compound; system; functional; spin population summed over all Au atoms [electrons]; spin population summed over all Si atoms [electrons]; spin population summed over all V atoms [electrons]
Si-I; vanadium at an interstitial site complexed with substitutional Au, q = +2, S = 1, near-C2v point group; HSE; -0.11; -0.12; 2.23